Calculations on Au$_{Ga}$ in β-Ga$_{2}$O$_{3}$ (C2/m, monoclinic) (charge -1, spin 1/2, on the Ga site with 6 O at a mean 2.00 Å, about C1 symmetry, nucleus: Ga with 4 O at 1.80 to 1.86 Å, 3.38 Å from the atom with the most spin) with PBEsol on HSE06 geometries (remark: the isotropic part lacks core polarization) yield a Fermi contact term for ⁶⁹Ga of 17.4 MHz and a ⁶⁹Ga anisotropic hyperfine parameter b (A∥ = a + 2b) of 2.35 MHz. With r2SCAN on HSE06 geometries, we obtain for the Li$_{Ga}$–Al$_{Ga}$ pair in GaN (charge -1, spin 1/2, about C1 symmetry, nucleus: Ga with 4 N at 1.93 to 1.96 Å, 1.94 Å from the atom with the most spin, the higher in isotropic coupling's size of 2 such) (remark: the isotropic part lacks core polarization; in a test radical the isotropic part was over 25% off the all-electron value) a Fermi contact term for ⁶⁹Ga of -92.3 MHz and a ⁶⁹Ga anisotropic hyperfine parameter b (A∥ = a + 2b) of 0.90 MHz.